[r2SCAN] In4P3N in P-43m: κl,avg (300 K) = 34.05 W m-1 K-1, κl,avg (300 K, no isotope scattering) = 34.20 W m-1 K-1
[r2SCAN] tetragonal BaPtGe3 in I4mm, #107: calculated bandgap energy = 0.0 eV
[WC] monoclinic Ge2Te5 in C2/m, #12 (remark: doubtful: the gap is so narrow that the bands may be crossed or inverted): calculated bandgap energy = 0.0 eV
[PBEsol] orthorhombic Ag4Au2TaNbSe4S4 in Pmm2, #25: me* = 0.35 mₑ